hybrid DFT (HSE06) run on Nb2MoRu (P4/mmm), neutral Ru vacancy, 32-atom cell, from the pure elements (remark: doubtful: it includes the strain energy of another functional's geometry) finished: defect formation energy = 3.43 eV